Computed values

At the DFT (LDA) level, the (010) surface of Cu2GeS2Se (Imm2) (5.6 Å film) shows a computed band gap of 0.36 eV. According to DFT-r2SCAN, Sn_Ga in Ga1 Ir2 Zn1 (Fm-3m, cubic) (1 out of 8) (remark: doubtful) has a density of states within about 0.4 eV of the Fermi level of 0.246 states/eV per atom. According to DFT-PBEsol, the (11-20) facet of Ir1 Pt2 Sn4 (R-3m, rhombohedral) (10.6 Å thick layer) has a density of states within about 0.2 eV of the Fermi level of 0.479 states/eV per atom. According to r2SCAN+SOC, Ge1 Ru2 Si1 (Fm-3m, cubic) has a volume of 13.0 Å³/atom. According to PET-MAD-S 1.6+D3(BJ) (machine-learned potential), Ga2 S1 Te1 (P2/m, monoclinic) has a bulk modulus of 31 GPa. At the GW (G0W0@r2SCAN) level, the (010) facet of Co2 Nb1 Sb2 Sc1 (Pmn2_1, orthorhombic) (8.4 Å thick layer) (remark: doubtful: the gap is so narrow that the bands may be crossed or inverted) shows a computed band gap of 0.13 eV. At the DFT-PBEsol level, As_S in Cu3 S4 Sb1 (P-43m, cubic) (6.25% As substitution) shows a density of states within about 0.4 eV of the Fermi level of 0.398 states/eV per atom. At the mBEEF level, the (10-10) facet of B6 Mg1 Sc2 (P6/mmm, hexagonal) (4.7 Å thick layer) shows a density of states within about 0.2 eV of the Fermi level of 0.492 states/eV per atom. At the DFT-PBEsol level, the (110) facet of Cu2 Nb3 (I4/mmm, tetragonal) (4.6 Å thick layer) shows a work function of 4.57 eV. According to DFT-HSE06, CaMg3O12 (C2) has a mean distance from Ca to its 12 nearest neighbours of 2.565 Å and a mean distance from Mg to its 12 nearest neighbours of 2.468 Å. At the MACE-MPA-0 (machine-learned potential) level, Ba3 In2 Sb4 (C2/m, monoclinic) shows a shear modulus (Hill average) of 12.53 GPa, a Young's modulus (Hill average) of 32.29 GPa, a highest zone-centre vibration of the computed cell of 124.4 cm⁻¹, a Poisson's ratio (Hill average) of 0.288, a longitudinal speed of sound in a polycrystal of 2.743 km/s and a transverse speed of sound in a polycrystal of 1.496 km/s. According to r2SCAN+D3(BJ), neutral V_S (site 1 of 5) in Mo2 S5 Se5 W3 (Cm, monoclinic) (supercell of 30 atoms) has a mean outward shift of the defect site's first shell of neighbours of -0.019 Å and a largest shift of a host atom of 0.127 Å.